Calculated properties

| crystal | symmetry | method | result |
|---|---|---|---|
| La4Ir2Se | R-3m | r²SCAN+rVV10 | states at the Fermi level 0.31 per eV per atom |
| RuI2Br | Amm2 | DFT-HSE06 | theoretical band gap 0.87 eV |
| Ba3Fe2ZrO8 | P-3m1 | r²SCAN+U shifted to the HSE06 gap | refractive index at 589 nm (across c) 1.98; refractive index at 589 nm (along c) 2.13 |
| YNiGa3Al | Cmcm | DFT-r2SCAN | nearest neighbours (Ni–Al) 2.30 Å; nearest neighbours (Ni–Ga) 2.39 Å; nearest neighbours (Ga–Al) 2.84 Å; nearest neighbours (Y–Al) 2.96 Å |
| ordered Cs0.5Na1.5TlI3 | C2/m | r²SCAN+rVV10 | volume 39.2 Å³/atom |
| YMgFe | Cmcm | DFT-r2SCAN | states at the Fermi level 0.61 per eV per atom |
| CsCeSeF2 | Cmcm | r²SCAN+rVV10 | states at the Fermi level per eV per atom of its element (Ce 5d) 0.027; states at the Fermi level per eV per atom of its element (Ce 4f) 0.91; states at the Fermi level per eV per atom of its element (Se 4p) 0.001; states at the Fermi level per eV per atom of its element (F 2p) 0.00 |
| YCo3C | Pm-3m | DFT-r2SCAN | energy of formation -0.03 eV/atom |
| ZnSiO3 | Ibam | DFT-r2SCAN | mean Bader basin volume (Zn) 10.8 Å³; mean Bader basin volume (Si) 2.8 Å³; mean Bader basin volume (O) 16.1 Å³ |
| Ca6PtAg3 | P21/m | DFT-r2SCAN | volume 29.3 Å³/atom |
| La6Al3S14 | P3 | DFT-r2SCAN | elastic constant (C11) 105 GPa; elastic constant (C12) 44.1 GPa; elastic constant (C13) 47.3 GPa; elastic constant (C33) 74.4 GPa; elastic constant (C44) 30.5 GPa; elastic constant (C14) 1.6 GPa |
| FeNF2 | C2/m | DFT-HSE06 | theoretical band gap 4.03 eV |
| Zr4Cu2In5 | P2/m | DFT-r2SCAN | reflectance (450 nm) 50 %; reflectance (550 nm) 54 %; reflectance (633 nm) 55 %; reflectance (650 nm) 56 % |
| CrSbTe | P2_13 | DFT-r2SCAN | nearest neighbours (Cr–Sb) 2.77 Å; nearest neighbours (Cr–Te) 2.78 Å |
| Zr2RhAl | Amm2 | DFT-r2SCAN | width of hyperbolic range 0.00 eV; mean interband ε2 from 800 to 2500 nm 50 |
| TlBaVO4 | Pnma | DFT-r2SCAN | theoretical least direct gap with spin-orbit coupling 3.93 eV |